Relaxed structures from a DFT study of the reaction NH* → H* + N* on Al/Ni-terminated NiAl(110) precovered with 7.5 Al(CH3) per nm²

They can include metastable forms and reference structures, such as a clean host or a free molecule. Learned potentials proposed many of the starting structures, and made any amorphous part.

A slab (Al39C7H21Ni32), relaxed in rev-vdW-DF2 with the first 32 atoms held:
99
Lattice="9.9787 0 0 -3.3262 9.408 0 0 0 25" pbc="T T F"
Ni 0 0 6
Al 2.495 0 6
Ni 4.989 0 6
Al 7.484 0 6
Al -0.832 2.352 6
Ni 1.663 2.352 6
Al 4.158 2.352 6
Ni 6.652 2.352 6
Ni -1.663 4.704 6
Al 0.832 4.704 6
Ni 3.326 4.704 6
Al 5.821 4.704 6
Al -2.495 7.056 6
Ni 0 7.056 6
Al 2.495 7.056 6
Ni 4.989 7.056 6
Al 0.832 1.176 8.037
Ni 3.326 1.176 8.037
Al 5.821 1.176 8.037
Ni 8.316 1.176 8.037
Ni 0 3.528 8.037
Al 2.495 3.528 8.037
Ni 4.989 3.528 8.037
Al 7.484 3.528 8.037
Al -0.832 5.88 8.037
Ni 1.663 5.88 8.037
Al 4.158 5.88 8.037
Ni 6.653 5.88 8.037
Ni -1.663 8.232 8.037
Al 0.832 8.232 8.037
Ni 3.326 8.232 8.037
Al 5.821 8.232 8.037
Ni 6.652 2.348 10.017
Al 4.16 2.361 9.982
Ni 3.304 4.705 10.03
Al 5.812 4.698 9.988
Al 7.468 0.003 10.089
Ni 1.641 2.335 10.068
Al 9.136 2.369 10.093
Ni -1.647 4.744 10.066
Al 0.836 4.699 10.08
Ni 0.038 7.035 10.066
Al 2.503 7.045 10.072
Al -2.468 7.113 10.097
Ni 5.01 7.088 10.061
Al -0.877 9.363 10.103
Ni 1.641 9.376 10.068
Ni 9.939 0.029 10.182
Ni 3.379 1.227 11.904
Ni 4.995 3.506 11.911
Ni 6.631 5.823 11.923
Al 4.225 5.812 12.042
Al 5.781 1.202 12.094
Al 2.559 3.501 12.097
Ni -0.033 3.612 12.142
Al 7.43 3.561 12.075
Al -0.859 5.96 12.136
Ni 3.258 8.209 12.117
Ni 8.277 1.187 12.164
Al 0.858 1.278 12.166
Ni 1.694 5.859 12.173
Al 0.78 8.24 12.164
Al 5.764 8.162 12.181
Ni -1.699 8.35 12.67
Al 2.85 0.565 14.036
Al 9.026 2.478 14.046
Al 0.896 4.659 14.044
Al 7.194 6.612 14.032
Al 2.699 6.903 14.023
Al 4.03 9.407 14.05
Al -3.194 9.341 14.436
H 7.122 3.103 15.6
C 6.521 0.258 15.838
H 4.101 1.898 15.804
C 8.203 2.992 15.778
H 3.945 5.522 15.767
C 3.514 6.535 15.794
C 3.253 1.198 15.857
H 6.133 1.281 15.908
C 7.067 6.156 15.948
C 1.184 4.337 15.983
H 4.332 7.238 16
H 2.349 8.982 15.998
H 8.578 3.95 16.149
H 6.585 5.178 16.083
H 2.262 4.275 16.184
H 2.393 1.74 16.272
H 0.724 3.401 16.323
C 0.212 0.057 16.443
H -1.907 6.11 16.398
H 6.488 6.897 16.511
H 3.514 0.391 16.558
H 8.337 2.24 16.567
H 0.775 5.153 16.601
H 2.807 6.586 16.634
H 7.229 0.112 16.666
H 0.298 1.095 16.79
H -2.233 8.91 16.797
H 5.971 9.024 16.906
